DFT results

[rev-vdW-DF2] Nb2MoWSe8, two-dimensional (2D) nanosheet (remark: doubtful: the cells may differ in a second way, such as a distortion that only some of them made, so their differences needn't come from the stated change): mixing energy relative to isostructural NbWSe4 and NbMoSe4 sheets = -2.028 meV/atom